{"compound": "clean Ru(0001) surface", "system": "reaction EtI → C2H4* + I* + H* (in which further bonds part too; EtI = iodoethane), 1.01 nm² of surface per supercell", "method": "r²SCAN+rVV10", "remark": "not checked against measurements; other bonds change too", "reaction energy (from the separated reactants to the adsorbed products, with the surface annealed) [eV]": -3.89}